Computed values

## Pnnm CuSe2(010)/P-1 In4Sn3O12(001)
r2SCAN+rVV10 results
shortest interatomic distance across the interface: 1.81 angstrom
interfacial dipole: -0.20 eV

## P3_121 Te(10-10)/Ima2 Ba2In2O5(100)
r2SCAN+rVV10 results
shortest interatomic distance across the interface: 1.92 angstrom

## P6/mmm LaCu2(0001)/F-43m GaP(110)
r2SCAN+rVV10 results
shortest interatomic distance across the interface: 2.23 angstrom
interfacial dipole: -0.40 eV

## Pm-3m Ni3Ge(111)/P4_12_12 TeO2(101)
r2SCAN+rVV10 results
shortest interatomic distance across the interface: 1.98 angstrom
interfacial dipole: 0.45 eV

## Im-3m K(110)/Ia-3 Dy2O3(110)
r2SCAN+rVV10 results
shortest interatomic distance across the interface: 2.57 angstrom
interfacial dipole: 0.87 eV

## Pa-3 RuSe2(100) on F-43m SiC(100)
r2SCAN+rVV10 results
shortest interatomic distance across the interface: 1.96 angstrom
interfacial dipole: -1.42 eV

## Im-3m Fe(110) on P213 ZrOS(110)
r2SCAN+rVV10 results
shortest interatomic distance across the interface: 2.22 angstrom
interfacial dipole: 0.66 eV

## P4/mmm MnPt(110) on I4/mmm Nd2O2Te(102)
r2SCAN+rVV10 results
shortest interatomic distance across the interface: 1.97 angstrom
interfacial dipole: 1.37 eV

## Fd-3m LaPt2(110) on Cmce P(010)
r2SCAN+rVV10 results
shortest interatomic distance across the interface: 2.26 angstrom
interfacial dipole: -0.84 eV

## C2/m TaTe2(20-1)/P-6m2 InSe(0001)
r2SCAN+rVV10 results
shortest interatomic distance across the interface: 3.71 angstrom
interfacial dipole: -0.05 eV

## Fd-3m YRh2(110)/Pnma Sr3SiO(100)
r2SCAN+rVV10 results
shortest interatomic distance across the interface: 2.40 angstrom
interfacial dipole: 2.19 eV

## P6_3/mmc C(0001)/Pbam PbZrO3(100)
r2SCAN+rVV10 results
shortest interatomic distance across the interface: 2.99 angstrom
interfacial dipole: -0.53 eV

## Pnma TiSi(110)/Pnma YCrO3(100)
r2SCAN+rVV10 results
shortest interatomic distance across the interface: 1.70 angstrom
interfacial dipole: 0.42 eV

## P-3m1 PtTe2(0001)/R-3m UO2F2(0001)
r2SCAN+rVV10 results
shortest interatomic distance across the interface: 3.25 angstrom
interfacial dipole: -1.98 eV

## P4_2/mnm V8N(100)/R-3c LaAlO3(11-20)
r2SCAN+rVV10 results
shortest interatomic distance across the interface: 1.97 angstrom
interfacial dipole: 1.52 eV

## Im-3m Fe(110)/Im-3 IrP3(110)
r2SCAN+rVV10 results
shortest interatomic distance across the interface: 2.16 angstrom
interfacial dipole: 0.69 eV

## Cmcm HfSi2(010)/Im-3 IrSb3(110)
r2SCAN+rVV10 results
shortest interatomic distance across the interface: 2.34 angstrom

## Fm-3m LaMg3(111)/Pa-3 RuTe2(111)
r2SCAN+rVV10 results
shortest interatomic distance across the interface: 2.53 angstrom
interfacial dipole: -2.49 eV

## P63/mmc Be(0001) on I41/a BaAu2O4(110)
r2SCAN+rVV10 results
shortest interatomic distance across the interface: 1.50 angstrom
interfacial dipole: 0.05 eV

## P-3m1 PtTe2(0001)/R-3m RbTbS2(0001)
r2SCAN+rVV10 results
shortest interatomic distance across the interface: 3.80 angstrom
interfacial dipole: 2.60 eV

## P-3m1 Sc2C(01-11)/F-43m TbNiSb(110)
r2SCAN+rVV10 results
shortest interatomic distance across the interface: 1.94 angstrom
interfacial dipole: -0.39 eV

## Fm-3m LaTe(100)/Pc Ag2ZnSiS4(010)
r2SCAN+rVV10 results
shortest interatomic distance across the interface: 2.73 angstrom
interfacial dipole: -1.39 eV

## Ccce AuSn4(001) on P42/m La2Pd2O5(100)
r2SCAN+rVV10 results
shortest interatomic distance across the interface: 2.05 angstrom
interfacial dipole: 1.22 eV

## Pmc2_1 InGaN2(010) [wurtzite (10-10)]/P4_12_12 SiO2(001)
r2SCAN+rVV10 results
shortest interatomic distance across the interface: 1.73 angstrom
interfacial dipole: -2.87 eV

## P63/mmc Pm(0001) on Pnma YF3(111)
r2SCAN+rVV10 results
shortest interatomic distance across the interface: 2.29 angstrom
interfacial dipole: 0.94 eV

## P6/mmm YGa2(10-11) on Cm ScAl3N4(010) [wurtzite (11-20)]
r2SCAN+rVV10 results
shortest interatomic distance across the interface: 2.04 angstrom
interfacial dipole: 1.09 eV

## Pm-3m FeCo(110)/Pn-3m SiC2N4(110)
r2SCAN+rVV10 results
shortest interatomic distance across the interface: 2.02 angstrom
interfacial dipole: 0.51 eV

## Pm-3m FeNi3(100)/Fm-3m MnS(100)
r2SCAN+rVV10 results
shortest interatomic distance across the interface: 2.46 angstrom
interfacial dipole: 1.14 eV

## P-3m1 ZrTe2(0001)/Fm-3m SnF3(111)
r2SCAN+rVV10 results
shortest interatomic distance across the interface: 3.13 angstrom
interfacial dipole: -0.46 eV

## P-6m2 LiPd(10-10)/F-43m BeTe(110)
r2SCAN+rVV10 results
shortest interatomic distance across the interface: 2.29 angstrom
interfacial dipole: -0.09 eV

## P4_2/mnm RuO2(100)/Pm-3m CsPbCl3(110)
r2SCAN+rVV10 results
shortest interatomic distance across the interface: 2.25 angstrom
interfacial dipole: 0.52 eV

## Fm-3m YSe(100) on I41/a BaWO4(001)
r2SCAN+rVV10 results
shortest interatomic distance across the interface: 2.37 angstrom
interfacial dipole: 0.45 eV